First-principles data

Within GGA-PBEsol, Ca substituting for La in LaVNiP2 in I-4m2 (1 in 5) is found to have a substitutional energy of 0.67 eV. Within r2SCAN+SOC, Si substituting for Al (next to 6 Al, 2 Mo, 2 Rh and 2 W) in tetragonal Al$_5$MoRhW in P4/mmm, tetragonal (1 in 20) (remark: doubtful: it includes the strain energy of another functional's geometry) is found to have a substitutional energy of 0.20 eV.